Calculated properties

Calculations on Ac$_2$PtZn$_3$ (space group Pmm2) with DFT (r2SCAN) yield a reflectivity at 450 nm of 42 %, a reflectivity at 550 nm of 70 %, a reflectivity at 633 nm of 73 % and a reflectivity at 650 nm of 73 %.

With DFT (r2SCAN), we obtain for BiHfGe2O8 (space group I-4m2) a reflectivity at 450 nm of 13 %, a reflectivity at 550 nm of 14 %, a reflectivity at 633 nm of 14 % and a reflectivity at 650 nm of 13 %.

Calculations on europium oxybromide (space group P4/nmm) with r2SCAN+rVV10 yield a reflectivity at 450 nm of 12 %, a reflectivity at 550 nm of 12 %, a reflectivity at 633 nm of 12 % and a reflectivity at 650 nm of 11 %.

With DFT (r2SCAN), we obtain for Pd$_6$Cu$_2$Ag (space group P-6m2) a reflectivity at 450 nm of 58 %, a reflectivity at 550 nm of 62 %, a reflectivity at 633 nm of 64 % and a reflectivity at 650 nm of 65 %.